Calculated properties

We ran r2SCAN on Au substituting for Pd (site 3 of 4) in WPd9Zn2 (P4/mmm) (2.78% Au) and found that its density of states within about 0.4 eV of the Fermi level is 0.593 states/eV per atom.
We ran r2SCAN on a Fe(Ta) center (site 3 of 3) in α-Si3Ta5 (x_Fe = 10%) and found that its density of states within about 0.4 eV of the Fermi level is 0.366 states/eV per atom, its spin polarisation near the Fermi level is 0.00 %, its net spin moment of the cell is 3.285 μB and its largest spin moment on one atom is 2.967 μB.
We ran r2SCAN on In3Mg19Sn2 (P1, no. 1) (far configuration) and found that its density of states within about 0.4 eV of the Fermi level is 0.382 states/eV per atom.
We ran mBEEF on a neutral O interstitial in WMo3C2 (P2) (24-atom cell) and found that its density of states within about 0.4 eV of the Fermi level is 0.550 states/eV per atom.
When a V(Zn)^{0} center (3-fold site) in Ba3Si4Zn4 (Immm, no. 71) (33 atoms per supercell) is calculated with HSE06, the density of states within about 0.4 eV of the Fermi level is 0.272 states/eV per atom.
When a Co(Pd) center (next to 2 Au and 10 Pd) in AuPd7 (Fm-3m, no. 225) (x_Co = 3.57%) is calculated with r2SCAN, the density of states within about 0.4 eV of the Fermi level is 1.194 states/eV per atom, the spin polarisation near the Fermi level is -32.53 %, the net spin moment of the cell is 12.11 μB and the largest spin moment on one atom is 2.398 μB.
We ran vdW-DF-cx on a V(Ga)^{0} center (site 2 of 3) in Cu6Ga6Y (C2/m, no. 12) (26 atoms per supercell) and found that its density of states within about 0.4 eV of the Fermi level is 0.333 states/eV per atom.
We ran optB88-vdW on a V(Y)^{0} center in Ge2Mn2Y (I4/mmm, no. 139) (25 atoms per supercell) and found that its density of states within about 0.4 eV of the Fermi level is 0.827 states/eV per atom, its spin polarisation near the Fermi level is -23.34 %, its net spin moment of the cell is 23.85 μB and its largest spin moment on one atom is 2.523 μB.